* vanadium in place of an tantalum atom in amorphous Ta39Al14N47, mean value over the sites sampled: RPBE on r2SCAN geometries (remark: not checked against measurements; a learned potential made the glass) E_sub with μ_V and μ_Ta set to the bulk elements 0.23 eV